DFT results

crystal & system & method & remark & result \\
\hline
clean anatase TiO$_{2}$(101) & Al atom (bonded to 3 Cl, and to O of the surface) of intact adsorbed AlCl3, at a coverage of 0.86/nm² & r2SCAN ΔSCF on r2SCAN+rVV10 geometries & not checked against measurements & Al 2p3/2 binding energy shift relative to Al bonded to 3 Cl in gas-phase AlCl$_{3}$ -2.46 eV; Al 2p3/2 BE shift, initial-state part (reference: Al bonded to 3 Cl in gas-phase AlCl$_{3}$) -1.04 eV; screening term in ΔE$_{B}$(Al 2p3/2) relative to Al bound to 3 Cl in AlCl$_{3}$(g) -1.42 eV \\
F-doped 2H-MoS$_{2}$ (P63/mmc) with 1% of S sites substituted (3.7×10²⁰ cm⁻³) & bulk layered crystal, periodic neutral dopants, undoped r2SCAN+rVV10 lattice, site symmetry m, no SOC & LAK on r2SCAN+rVV10 geometries & not checked against measurements; another form is close in energy, and other methods may prefer it & cell volume times rms matrix element of the dopant potential between conduction states separated by 0.79 Å⁻¹ and lying 0.01 eV from the band edge 54 eV Å³ \\
amorphous oxide with a metal composition of In:Ga:Zn = 1:3:6 & O atom (bonded to 2 In and 1 Ga; 1.66 Å from the defect) at interstitial H (charge -1; as a hydroxyl; nearest metals Ga at 2.5 Å, Zn at 2.5 Å, In at 3.0 Å, In at 3.0 Å and Ga at 3.0 Å) & r²SCAN & such values missed their lab check; a learned potential made the glass; it may ionize in a larger cell; metals trap two of the electrons, and in HSE06 such forms are almost never as stable as charge +1 & nuclear quadrupole coupling constant C_Q of ¹⁷O 2.61 MHz; quadrupole asymmetry parameter η 0.57 \\
3C-SiC & F$_{\mathrm{C}}$, total spin moment of 1 μB in the +2 charge state and 0 μB in the +1 charge state & HSE & such energies were too low in their lab check & vertical emission energy for recombination of a conduction band electron with the defect in charge state +2 0.56 eV; optical ionization energy (vertical) for electron detrapping from charge +1 2.06 eV; vertical optical emission energy, defect to valence band, charge +1 before capture 0.17 eV; vertical optical ionization energy, hole to the valence band, initial charge state +2 1.66 eV \\